Simulation summary

With r2SCAN+rVV10//rev-vdW-DF2, we obtain for the SiH₂Cl₂ adsorbate on the silicon-terminated (101̄2) face of NbSi₂ already covered by 13.7 additional silicon atoms per square nanometer (1.53 nm² surface supercell) (remark: the same calculation in rev-vdW-DF2 missed its lab check on clean surfaces; the layer has a lower arrangement that the search missed) an E_ads (negative if bound) of -0.44 eV. With rev-vdW-DF2, we obtain for the reaction Ir(cod)(Cp)* → Ir(Cp)* + cod* on Ir(111) precovered with 5.6 NH per nm² (1.61 nm² cell, cod: 1,5-cyclooctadiene) (remark: this method missed its lab check on clean surfaces' barriers; the layer has a lower arrangement that the search missed; the search may have missed a lower arrangement of the layer; DFT didn't follow the whole path) a barrier height from the adsorbed reactant to the transition state of 2.23 eV and a TS energy vs. gas-phase reactant of 1.20 eV. With HSE06 hybrid DFT, we obtain for a Ni-on-Sn substitution in cassiterite (O₂Sn) (charge +1, spin 1/2, about C2v symmetry, nucleus: O with 1 Ni at 1.93 Å and 2 Sn at 2.30 Å, with the most spin) an isotropic hyperfine parameter a for ¹⁷O of -60.4 MHz, a ¹⁷O dipolar hyperfine coupling T (A∥ = a_iso + 2T) of -132 MHz, an e²qQ/h for ¹⁷O of -12.1 MHz, a nuclear quadrupole coupling asymmetry η of 0.58, a Voronoi atomic spin population ρ of 0.916 electrons and a site-projected net spin of s character (PAW sphere) of 0.014 electrons. With HSE06 on r2SCAN+rVV10 geometries, we obtain for an α-In2Se3-type monolayer of Al2SeTe2 (Te-Al-Se-Al-Te from the bottom) (in a form with sixfold metals and the middle anion centred (AbCaB), on the polar form's lattice) (remark: not checked against measurements) an E − E_polar of 640.51 meV per 5-atom cell. With HSE06 hybrid DFT, we obtain for an O vacancy near the interface of orthorhombic HfO2(100) on amorphous Al2O3 (2.8 Å into the orthorhombic HfO2 from interface 2, at a site bonded to 4 Hf) (remark: one site in one model; this method missed its lab check; includes rebonding) an ε_vert(-1 → -2) − E_VBM(orthorhombic HfO₂) of 6.14 eV, an ionic relaxation energy in charge state -2 after a vertical transition from charge state -1 of 0.56 eV, an ε_vert(-2 → -1) − E_VBM(orthorhombic HfO₂) of 4.56 eV, an ionic relaxation energy in charge state -1 after a vertical transition from charge state -2 of 1.03 eV and an offset ΔQ of the potential energy minima in the configuration coordinate diagram, -1/-2 of 6.8 amu^½ Å. Calculations on Sc_Zr at the 180° domain wall on (010) in polar orthorhombic ZrO₂ (space group Pca2_1) (opposite tetragonal-mode signs in the two domains, no polar-layer offset (locally Pbca), q = -1, defect at nonpolar parent coordinates (0, 0, 0), 54 Å² of DW per defect) with PBEsol on r2SCAN+rVV10 geometries (remark: not checked against measurements; uncorrected for its images' field, which can attract the wall) yield a defect–domain-wall binding energy (positive = attractive) of 0.017 eV and an absolute difference in defect energy between the two domains of 0.001 eV. With optB88-vdW//rev-vdW-DF2, we obtain for AlH on Al/Ru-terminated RuAl(110) (remark: the same calculation in rev-vdW-DF2 missed its lab check) a formation energy relative to Al(s) and H₂(g) of -1.30 eV. Calculations on the reaction O-GaCl2* + H2O → O-GaCl(OH)* + HCl (co-reactant's ligand exchange; following O-H* + GaCl3 → O-GaCl2* + HCl; the grafted Ga is bonded to one O and one OH of the surface) on hydroxylated bixbyite In₂O₃(111) surface with a bridging OH density of 3.4 nm⁻² (surface cell area 1.78 nm²) with RPBE//r2SCAN+rVV10 (remark: not checked against measurements) yield a precursor-state adsorption energy before reaction (negative = bound) of -0.46 eV, a reaction energy from separated reactants to separated products of 0.59 eV, a pre-desorption reaction energy, from separated reactants to adsorbed products of 0.48 eV and a desorption energy E_des (gaseous product) of 0.11 eV. With HSE06 hybrid DFT, we obtain for near-interfacial O_i defect in an a-ZrO₂/a-Al₂O₃ stack (d = 5.5 Å from interface 1 into a-Al₂O₃, first shell: 2 Al / 1 O (charge 0), 4 Al (charge -2)) (remark: one site in one model; a metastable level; includes a wider rearrangement of the stack; not converged with the cell's size; this method missed its lab check) a thermodynamic charge-state transition energy (0/-1) measured from the valence band top of amorphous ZrO₂ of 1.79 eV, a separation between the amorphous ZrO₂ conduction-band edge and the 0/-1 trap level, E_C − E_t of 3.28 eV, a thermodynamic charge-state transition energy (0/-1) measured from the valence band top of amorphous Al₂O₃ of 1.65 eV and a separation between the amorphous Al₂O₃ conduction-band edge and the 0/-1 trap level, E_C − E_t of 3.79 eV. Calculations on I bound to the C vacancy in CTi in Fm3̄m, #225 (I adjacent to 6 Ti and 12 C) with r2SCAN meta-GGA yield a nearest I–Ti separation of 2.46 Å, a nearest I–C separation of 3.09 Å and an I offset from the closest perfect-lattice C position (a vacancy) of 0.00 Å. Calculations on a Ga atom (neighbours O at 1.87, 1.87 and 1.95 Å; H at 1.61 and 2.00 Å; nearest metal Zn at 3.17 Å; 1.61 Å from the defect) at an O vacancy holding two H (charge 0; as two H on metals; the missing O was bonded to 1 In, 1 Ga and 1 Zn; nearest metals Ga at 1.8 Å, Zn at 1.9 Å, In at 2.2 Å, Ga at 3.2 Å and Ga at 3.5 Å) in amorphous In-Ga-Zn oxide (In:Ga:Zn = 3:2:1) with HSE06 on r2SCAN geometries (remark: such values missed their lab check; a learned potential made the glass) yield a quadrupole interaction constant C_Q of the ⁷¹Ga nucleus of -17.8 MHz and an asymmetry parameter of the nuclear quadrupole interaction of 0.33. Calculations on an In-on-Ga substitution paired with a Zn-on-Ga substitution in wurtzite GaN in P6₃mc, #186 (total spin moment of 1 μB in the 0 charge state and 0 μB in the -1 charge state) with HISS yield a generalized coordinate change ΔQ, charge states 0/-1 of 2.36 amu^½ Å and a largest atom displacement on changing charge state, 0/-1 of 0.22 Å. Calculations on the aqueous reaction Ti(OH)₃-OSi(OH)₃ + HF (Ti–O cleavage, Ti silicate cluster model) (3 additional explicit H₂O, etchant at 1 mol L⁻¹, path starting with binding of the new group at the metal center) with r2SCAN-D4/SMD//B3LYP-D4 (remark: this method missed its lab check; includes the metal's uptake of water; the metal may hold too few waters; forms with a further bridge, which can be much lower, were left out) yield a Gibbs free energy of association of the separated reactants into the reactant complex at 25 °C of -12.8 kJ mol⁻¹, a free energy of the Ti–F bond-forming transition state TS1 relative to the isolated reactants at 25 °C of -2.5 kJ mol⁻¹, a ΔG(INT1) at 25 °C relative to separated reactants (scissile bond intact, incoming non-water ligand coordinated to the metal) of -42.4 kJ mol⁻¹, a ΔG(separated reactants → Int2) at 25 °C, with the bond still intact and a new ligand other than water on the metal of -8.7 kJ mol⁻¹ and a free energy of the third transition state (Ti-O bond breaking) with respect to the isolated reactants at 25 °C of 1.5 kJ mol⁻¹. With r2SCAN meta-GGA, we obtain for a freestanding NW (wire axis ∥ [101̄0], D = 0.62 nm) of NTa₂ in P3̄m1, #164 (12 atoms/cell, cell formula Ta₈N₄, 300 K, I ∥ wire axis) (remark: not checked against measurements; magnetic here, unlike the bulk, perhaps spuriously; another spin state competes) a ballistic conductance of 1.62 G₀, an area-normalized ballistic conductance of 0.417 ×10¹⁵ S/m², a ratio of ballistic conductance per cross-sectional area to that of the bulk of 0.591, a (σ/τ)/(σ/τ)_bulk at equal constant τ of 0.264 and a majority-spin ballistic conductance fraction G_maj/(G_maj + G_min) of 67 %. Calculations on Al on Si's site next to Y on Zr's site in ZrSiO4 in I41/amd (charge -1, spin 1/2, about Cs symmetry, nucleus: Si with 4 O at 1.61 to 1.63 Å, 4.02 Å from the atom with the most spin) with r2SCAN on HSE06 geometries (remark: the isotropic part lacks core polarization) yield a ²⁹Si a_iso of 0.79 MHz and a b(²⁹Si) (A∥ = a + 2b) of -0.19 MHz. Calculations on a surface Al atom (bonded to 3 N and F; 1.8 Å below the adsorbate-free surface's top heavy atom) beside intact adsorbed InMe3 on AlN(0001) with 75% F coverage relative to the top-layer Al sites (surface coverage 1.00 nm⁻²) with r2SCAN+rVV10 (remark: the slab has an unscreened polarization field; partly dissociated, with a bond stretched by over 18%; at best metastable, as a reacted form is lower; a bond of the surface opens) yield a smallest bond length d(Al–N) of 1.86 Å, a longest Al-N bond distance of 1.92 Å and a bond distance R(Al–F) of 1.93 Å.